First-principles data

Compound  System  Theory  Remark  Fermi level above the amorphous Hf₀.₅Zr₀.₅O₂ VBM at which charge states +4 and +3 have equal formation energy [eV]
oxygen vacancy with 2 incorporated hydrogen atoms near the interface of amorphous Hf₀.₅Zr₀.₅O₂ on amorphous SiO₂  1.2 Å into the amorphous Hf0.5Zr0.5O2 from interface 1  r²SCAN  one site in one model; a metastable level in HSE06; the passivant doesn't stay bonded at the defect; a nearby site is lower; a lower state of another sort isn't counted; its depth differs with its charge; the same calculation in HSE06 missed its lab check  3.47